Calculated properties

We ran hybrid DFT (HSE06) on a Sc$_6$IrCo$_5$(010) slab [Cmmm] (film thickness 6.6 Å) (remark: doubtful: it includes the strain energy of another functional's geometry) and found that its specific surface energy is 1.71 J/m².
We ran DFT-PBEsol on a LaYPt$_2$(010) slab [Amm2] (film thickness 11.5 Å) and found that its specific surface energy is 1.31 J/m².
When a LaYRhCu(110) slab [F-43m] (film thickness 12.3 Å) is calculated with DFT (r2SCAN), the specific surface energy is 0.92 J/m².
When an aluminum diboride(10-11) slab [P6/mmm] (film thickness 6.1 Å) is calculated with HISS (remark: doubtful: it includes the strain energy of another functional's geometry), the specific surface energy is 1.92 J/m².
When a RhZn$_2$Al$_6$(10-10) slab [P-62m] (film thickness 6.1 Å) is calculated with HSE03 (remark: doubtful: it includes the strain energy of another functional's geometry), the specific surface energy is 0.88 J/m².
We ran rev-vdW-DF2 on a Pd$_2$Au$_5$Ag$_2$(100) slab [C2/m] (film thickness 8.5 Å) (remark: doubtful: it includes the strain energy of another functional's geometry) and found that its specific surface energy is 1.52 J/m².
When an ε1-copper germanide(001) slab [Pmmn] (film thickness 9.0 Å) is calculated with vdW-DF3-opt1 (remark: doubtful: it includes the strain energy of another functional's geometry), the specific surface energy is 1.16 J/m².
When a Sr$_2$TeH$_2$(100) slab [I4/mmm] (film thickness 12.3 Å) is calculated with DFT (r2SCAN), the specific surface energy is 0.90 J/m².
When an ordered Ta$_{0.625}$Nb$_{0.375}$(110) slab [P4/mmm] (film thickness 7.0 Å) is calculated with PET-OMAD-S (machine-learned potential), the specific surface energy is 2.33 J/m².
We ran hybrid DFT (HSE06) on a CoPd$_2$Al$_3$(101) slab [P4/mmm] (film thickness 11.1 Å) (remark: doubtful: it includes the strain energy of another functional's geometry) and found that its specific surface energy is 1.94 J/m².
When an Ir$_3$Pt(11-20) slab [R-3m] (film thickness 6.8 Å) is calculated with DFT (r2SCAN), the specific surface energy is 2.77 J/m².
When the (110) surface of Co2AlSi [Fm-3m] (5.9 Å film) is calculated with DFT (r2SCAN) (remark: doubtful), the specific surface energy is 1.98 J/m².